With r²SCAN, of the electrons alone, at long wavelengths, we obtain for TaWO₅(ClO₂) (No. 2) a birefringence of 0.365 and a refractive index of 2.127.
In experiments on Ga2O3 (β, C2/m), the smallest direct gap is 4.9 eV (ARPES). With HSE06, we obtain for Ga₂O₃ (No. 36) a calculated least direct gap of 4.03 eV.
Calculations on PtSnO₄ (No. 10) with r2SCAN yield a calculated least direct gap of 0.46 eV.
Calculations on LiBeSb (No. 216) with r²SCAN+rVV10 yield a magnetic moment of 0.00 μB/atom.